ωB97X-D3(BJ) gives gaseous Cr(CO)5(OH2)⁻ (doublet, in loosely held pieces, anion of: aquapentacarbonylchromium) a vibrational zero-point energy of 1.756 eV.